Calculated properties

According to r2SCAN, Cd substituting for Ni in ilmenite NiTiO3 [R-3] (1 in 8) (remark: not the ground state) has a substitutional energy of 0.14 eV.

At the optB88-vdW level, Ge replacing In (GeIn) (site 1 of 3) in orthorhombic YSc2In3N6 [Pmm2, #25] (1 in 6) (remark: doubtful: it includes the strain energy of another functional's geometry) shows a substitutional energy of 1.01 eV.

According to r2SCAN, W replacing Zr (WZr) in MAX-phase Zr2InN (1 in 16) has a substitutional energy of 3.11 eV.

According to LDA, Ga replacing As (GaAs) in orthorhombic HfRhAs [Pnma, #62] (1 in 8) (remark: doubtful: it includes the strain energy of another functional's geometry) has a substitutional energy of 0.78 eV.

According to HSE06, Si substituting for Sb in CdInSbTe [R3m] (1 in 7) (remark: doubtful: it includes the strain energy of another functional's geometry) has a substitutional energy of 1.82 eV.

According to PBEsol, Cd replacing Mn (CdMn) in cubic YMnCo4 [F-43m, #216] (1 in 4) has a substitutional energy of -0.32 eV.

According to MACE-MPA-0 (machine-learned potential), Zr replacing Ti (ZrTi) (site 2 of 3) in monoclinic ScTi5Co6 [C2/m, #12] (1 in 10) has a substitutional energy of 0.39 eV.

According to PET-OMat-S (machine-learned potential), As replacing Pt (AsPt) in trigonal Pt2Al3 [P-3m1, #164] (1 in 18) has a substitutional energy of 3.14 eV.